First-principles data

With r²SCAN+rVV10, we obtain for InGeSe [R-3m] a shear modulus of 20 GPa and a Young's modulus E of 51 GPa.

With PBEsol+DMFT at 600 K with a fixed double counting, paramagnetic, we obtain for Nb₂CoB₂ (niobium cobalt boride) [P4/mbm] a gap in the paramagnetic DMFT spectral function of 0.0 eV, a correlation-induced mass enhancement calculated with DMFT of 2.74, a DMFT Sommerfeld coefficient C_el/T per formula unit of 59.7 mJ/(mol K²), a largest equal-time local moment along one axis in DMFT of 1.70 μ_B and a largest long-lived local moment along one axis in paramagnetic DMFT of 1.08 μ_B.

With r2SCAN meta-GGA, we obtain for L12 Cu3Au [Pm-3m] a shear modulus of 53 GPa and a Young's modulus E of 142 GPa. In experiments on Cu3Au (fcc, Fm-3m), the Young's modulus is 114.74 GPa (polycrystal).

With r2SCAN meta-GGA, we obtain for the (02-21) surface of NdCo12B6 [R-3m] a WF of 4.14 eV.

Calculations on B1 Li1 Si1 [P6₃mc] with diffusion Monte Carlo on cohesion (with LDA's fixed nodes, against r²SCAN) yield a DMC correction to E_coh of -0.07 eV per atom.

With r2SCAN meta-GGA, we obtain for B2 lead(II) sulfide a formation energy of -0.41 eV per atom. When PbS (Fm-3m) is measured, the formation enthalpy is -100.4 kJ/mol (298 K).

With r2SCAN meta-GGA, we obtain for the (0001) face of Gd2Co7-type La₂Ni₇ an E_surf of 1.12 J/m^2.

Calculations on sarcopside-type nickel(II) phosphate with derived from the RPA on the spins' coupling (on r²SCAN+U's orbitals) (remark: too small to rank the orders) yield an E_FM − E_AFM for the lowest antiparallel configuration (RPA) of 2.7 meV per magnetic atom.

With r2SCAN meta-GGA, we obtain for the (001) face of intermetallic TiCoPt [P4/nmm] a WF of 4.82 eV.

Calculations on MgSn2O5 [Cmcm] with derived from the RPA on formation and cohesion (on r²SCAN's orbitals) yield a random-phase approximation (RPA) formation energy E_f normalized per O atom of -3.48 eV.

Calculations on K₂SnTe₄ (potassium tin telluride) [P2₁/c] with HSEsol yield a net magnetic moment μ of 0.00 Bohr magnetons per atom.

Calculations on Al4CO4 [Cmc21] with diffusion Monte Carlo on cohesion (with LDA's fixed nodes) yield an E_coh (DMC) of 6.19 eV per atom.